Simulation summary

formula; system; theory; mean Bader charge of Gd [e]; mean Bader charge of Hf [e]; mean Bader charge of Zr [e]; mean Bader charge of O [e]
Hf₀.₇₅Zr₀.₂₅O₂:Gd (12.5 cat%) in the monoclinic P21/c phase with compensating V_O on 3.12% of sites; cell and ions relaxed to zero stress, single Hf₂₁Zr₇Gd₄O₆₂ SQS cell; r²SCAN+rVV10; 2.20; 2.72; 2.67; -1.36